Cu2CdTiS4 (I-42m, no. 121), -1.5% uniaxial strain along [100], other dimensions held
functional: HSE06
computed bandgap energy: 1.76 eV

Fe2AlSi (P4/mmm, no. 123), -3.6% biaxial strain in the (100) plane, other dimensions held
functional: LDA
remark: without LO-TO splitting
top zone-centre optical mode: 465 cm-1